threefold-coordinated oxygen vacancy adjacent to Nb and Sr in HfO₂ at Δμ(O) = −2 eV by r²SCAN (Freysoldt) → trap depth of the first electron 1.86 eV, effective Hubbard U of the defect 0.527 eV, binding energy E_b 2.25 eV